Simulation summary

monoclinic TiSe₃ (P2₁/m, no. 11), p-type transport by r²SCAN + spin-orbit coupling (remark: The undoped crystal's own electrons and holes change the coefficient by 10 μV/K or more up to 10¹⁹ per cm³ at 300 K, up to 10²⁰ at 600 K and up to 10²⁰ at 900 K, and the second set's often at heavier doping and lower temperature too. Those values, of which some even have their sign reversed, hang on the gap, and on giving electrons and holes the same relaxation time. r2SCAN usually makes a gap too narrow. HSE06 gives these bands a gap of 0.46 eV) → 600 K Seebeck coefficient when doped to 1e+18 carriers per cubic centimeter -129 uV/K, 600 K Seebeck coefficient when doped to 1e+19 carriers per cubic centimeter -100 uV/K, 600 K Seebeck coefficient when doped to 1e+20 carriers per cubic centimeter 110 uV/K, 600 K Seebeck coefficient when doped to 1e+21 carriers per cubic centimeter 80 uV/K
LiMgVO4 (Cmcm), electrons by r²SCAN + spin-orbit coupling (remark: The electrons are so heavy that they may hop rather than move in bands, which the calculation assumes) → 600 K Seebeck coefficient when doped to 1e+18 carriers per cubic centimeter -809 uV/K, 600 K Seebeck coefficient when doped to 1e+19 carriers per cubic centimeter -611 uV/K, 600 K Seebeck coefficient when doped to 1e+20 carriers per cubic centimeter -413 uV/K, 600 K Seebeck coefficient when doped to 1e+21 carriers per cubic centimeter -225 uV/K
trigonal Ca₄Ta₂O₉ (P-3c1, no. 165), p-type transport by HSE06 + spin-orbit coupling (remark: The holes are so heavy that they may hop rather than move in bands, which the calculation assumes) → 600 K Seebeck coefficient when doped to 1e+18 carriers per cubic centimeter 844 uV/K, 600 K Seebeck coefficient when doped to 1e+19 carriers per cubic centimeter 646 uV/K, 600 K Seebeck coefficient when doped to 1e+20 carriers per cubic centimeter 447 uV/K, 600 K Seebeck coefficient when doped to 1e+21 carriers per cubic centimeter 246 uV/K
MgHg3Te4 (P-43m), holes by r²SCAN + spin-orbit coupling (remark: The undoped crystal's own electrons and holes change the coefficient by 10 μV/K or more up to 10¹⁸ per cm³ at 300 K, up to 10¹⁹ at 600 K and up to 10¹⁹ at 900 K, and the second set's often at heavier doping and lower temperature too. Those values, of which some even have their sign reversed, hang on the gap, and on giving electrons and holes the same relaxation time. r2SCAN usually makes a gap too narrow. HSE06 gives these bands a gap of 0.48 eV) → 600 K Seebeck coefficient when doped to 1e+18 carriers per cubic centimeter -66 uV/K, 600 K Seebeck coefficient when doped to 1e+19 carriers per cubic centimeter 284 uV/K, 600 K Seebeck coefficient when doped to 1e+20 carriers per cubic centimeter 177 uV/K, 600 K Seebeck coefficient when doped to 1e+21 carriers per cubic centimeter 63 uV/K
Ba5Ta4O15 (P-3m1), electrons by HSE06 + spin-orbit coupling → 600 K Seebeck coefficient when doped to 1e+18 carriers per cubic centimeter -634 uV/K, 600 K Seebeck coefficient when doped to 1e+19 carriers per cubic centimeter -437 uV/K, 600 K Seebeck coefficient when doped to 1e+20 carriers per cubic centimeter -248 uV/K, 600 K Seebeck coefficient when doped to 1e+21 carriers per cubic centimeter -110 uV/K
YMgAl (P-62m), holes by HSE06 + spin-orbit coupling → 600 K Seebeck coefficient when doped to 1e+18 carriers per cubic centimeter -19 uV/K, 600 K Seebeck coefficient when doped to 1e+19 carriers per cubic centimeter -18 uV/K, 600 K Seebeck coefficient when doped to 1e+20 carriers per cubic centimeter -17 uV/K, 600 K Seebeck coefficient when doped to 1e+21 carriers per cubic centimeter 19 uV/K
monoclinic Sr₂NbN₃ (C2/c, no. 15), n-type conduction by HSE06 + spin-orbit coupling → 600 K Seebeck coefficient when doped to 1e+18 carriers per cubic centimeter -759 uV/K, 600 K Seebeck coefficient when doped to 1e+19 carriers per cubic centimeter -561 uV/K, 600 K Seebeck coefficient when doped to 1e+20 carriers per cubic centimeter -363 uV/K, 600 K Seebeck coefficient when doped to 1e+21 carriers per cubic centimeter -165 uV/K
monoclinic Ba₆TeSe₂S₃ (C2/m, no. 12), p-type transport by r²SCAN + spin-orbit coupling → 600 K Seebeck coefficient when doped to 1e+18 carriers per cubic centimeter 575 uV/K, 600 K Seebeck coefficient when doped to 1e+19 carriers per cubic centimeter 377 uV/K, 600 K Seebeck coefficient when doped to 1e+20 carriers per cubic centimeter 188 uV/K, 600 K Seebeck coefficient when doped to 1e+21 carriers per cubic centimeter 64 uV/K
monoclinic GaSnF₅ (C2/c, no. 15), p-type transport by r²SCAN + spin-orbit coupling → 600 K Seebeck coefficient when doped to 1e+18 carriers per cubic centimeter 808 uV/K, 600 K Seebeck coefficient when doped to 1e+19 carriers per cubic centimeter 610 uV/K, 600 K Seebeck coefficient when doped to 1e+20 carriers per cubic centimeter 411 uV/K, 600 K Seebeck coefficient when doped to 1e+21 carriers per cubic centimeter 210 uV/K
tetragonal K₅Te₃ (I4/m, no. 87), n-type conduction by HSE06 + spin-orbit coupling → 600 K Seebeck coefficient when doped to 1e+18 carriers per cubic centimeter -567 uV/K, 600 K Seebeck coefficient when doped to 1e+19 carriers per cubic centimeter -381 uV/K, 600 K Seebeck coefficient when doped to 1e+20 carriers per cubic centimeter -175 uV/K
ordered inverse spinel Zn₂TiO₄, n-type conduction by HSE06 + spin-orbit coupling → 600 K Seebeck coefficient when doped to 1e+18 carriers per cubic centimeter -658 uV/K, 600 K Seebeck coefficient when doped to 1e+19 carriers per cubic centimeter -460 uV/K, 600 K Seebeck coefficient when doped to 1e+20 carriers per cubic centimeter -266 uV/K, 600 K Seebeck coefficient when doped to 1e+21 carriers per cubic centimeter -102 uV/K
Rb3SiF7 (P4/mbm), electrons by r²SCAN + spin-orbit coupling → 600 K Seebeck coefficient when doped to 1e+18 carriers per cubic centimeter -493 uV/K, 600 K Seebeck coefficient when doped to 1e+19 carriers per cubic centimeter -297 uV/K, 600 K Seebeck coefficient when doped to 1e+20 carriers per cubic centimeter -123 uV/K